DFT results

formula & case & functional & remark & ionization energy [eV] \\
\hline
TlGaSSe & sheet & LDA & doubtful & 5.2 \\
InS & sheet & HSE06@PBE & - & 6.2 \\
BN & sheet & r2SCAN & - & 6.0 \\
CuI & sheet & r2SCAN & - & 5.0 \\
Sn$_2$TiZrS$_8$ & sheet, +0.75% biaxial strain in its plane & r2SCAN & - & 6.9 \\
GaIn$_3$Se$_3$S & sheet, -1.2% biaxial strain in its plane & PBEsol & doubtful & 6.0 \\
GaSe & sheet, -2% biaxial strain in its plane & LDA & - & 6.1 \\
Ga4Te2SeS & sheet & r2SCAN & doubtful & 5.1 \\